With r²SCAN+rVV10//rev-vdW-DF2, we obtain for the formation of C2H4* and an adsorbed hydrogen atom from C2H5* on silicon-terminated C49-type TiSi2(021) (Miller indices for a < c < b) (remark: the same calculation in rev-vdW-DF2 missed its lab check) an energy barrier for the surface reaction from the adsorbed initial state of 1.71 eV.
With r²SCAN+rVV10//rev-vdW-DF2, we obtain for the decomposition of surface-bound BF3 to surface-bound BF2 and fluorine adatom on Mo(111) (remark: the same calculation in rev-vdW-DF2 missed its lab check) an energy barrier for the surface reaction from the adsorbed initial state of 0.38 eV and a transition-state energy referenced to the vapour-phase reactant of -1.08 eV.
With r²SCAN+rVV10//rev-vdW-DF2, we obtain for the reaction cyclo[C(CH2CH3)CH2CH2CH2CHCH]* → cyclo[C(CH2CH3)CH2CH2CHCHCH]* + H* on Ru(10-11) (remark: the same calculation in rev-vdW-DF2 missed its lab check) an energy barrier for the surface reaction from the adsorbed initial state of 0.09 eV.
Calculations on the reaction CHNH* → HCN* + H* on Si-terminated Mo3Si(110) with rev-vdW-DF2 (remark: this method missed its lab check) yield an energy barrier for the surface reaction from the adsorbed initial state of 1.38 eV.
With rev-vdW-DF2, we obtain for the decomposition of surface-bound H2O to surface-bound OH and hydrogen adatom on W(110) (remark: this method missed its lab check) an energy barrier for the surface reaction from the adsorbed initial state of 0.46 eV and a transition-state energy referenced to the vapour-phase reactant of -0.27 eV.
With RPBE//rev-vdW-DF2, we obtain for the decomposition of surface-bound CH3CH2C(O)CHCCHCH to surface-bound CH3CH2C(O)CHCCHC and hydrogen adatom on Ir(211) an energy barrier for the surface reaction from the adsorbed initial state of 1.01 eV.
Calculations on SiCl2F* → SiCl2* + F* on the Si-terminated (10-11) surface of hexagonal MoSi2 with rev-vdW-DF2 (remark: this method missed its lab check) yield an energy barrier for the surface reaction from the adsorbed initial state of 0.05 eV.
With rev-vdW-DF2, we obtain for bond cleavage in Ta(NH)Br2* yielding Ta(NH)Br* + Br* on ε-TaN(10-11) terminated by N atoms (remark: this method missed its lab check; the saddle is mainly another motion than the bond's breaking) an energy barrier for the surface reaction from the adsorbed initial state of 0.45 eV.